Simulation summary

r²SCAN run on Sr3Mg11 (space group No. 71) finished: bare Drude plasma energy = 3.81 eV, lowest principal unscreened plasma frequency = 3.50 eV, position of the lowest plasmon resonance = 9.67 eV, LSPR quality factor −ε′/ε″ (λ = 633 nm) = 1.3, opaque-surface solar absorptance α_sol = 23 %, daylight transmittance of a 10 nm film = 33 %